DFT results

Formula & Symmetry & Functional & Formation energy [eV atom⁻¹] \\
\hline
NaCoH4 & Imma & DFT-r2SCAN & -0.04 \\
K3Ti4(CN2)8 & P-3m1 & DFT-r2SCAN & -0.47 \\
BaSn2O5 & Cmmm & DFT-r2SCAN & -2.12 \\
Al2GeO5 & Cmcm & DFT-HSE06 & -2.57 \\
boron orthophosphate (BPO4) & F-43m & DFT-HSE06 & -2.31 \\
ScSi2O6 & P-1 & DFT-r2SCAN & -3.08 \\
Y2C3Sb & R-3m & r²SCAN+rVV10 & -0.43 \\
BaRu2O6 & P-31m & DFT-r2SCAN & -1.67 \\
SrScZrN3 & P21/m & DFT-r2SCAN & -1.73 \\
BiGa3O6 & C2/c & r²SCAN+rVV10 & -1.92 \\
V4Mn3Ga & Im-3m & DFT-r2SCAN & -0.19 \\
La2SnO5 & C2/c & r²SCAN+rVV10 & -3.11 \\
Hf5Fe2Cu & R-3m & DFT-r2SCAN & 0.47 \\
CoAlO3 & R-3 & r²SCAN+U & -2.26 \\
PaNi2Ir3 & P6/mmm & DFT-r2SCAN & -0.49 \\
BaSrY2S5 & C2/m & DFT-r2SCAN & -2.41 \\